Calculated properties

With r²SCAN+rVV10, we obtain for SnOBr$_{2}$ in C2/m a volume of 24.1 Å³/atom.
With r²SCAN, we obtain for Ca2OsH6 in Fm-3m a volume of 10.4 Å³/atom.
Calculations on IrMnSr$_{2}$Ge$_{2}$ in P$\bar{4}$m2 with r²SCAN yield a volume of 25.1 Å³/atom.
With r²SCAN, we obtain for MoIrCu in P2/m a volume of 14.0 Å³/atom.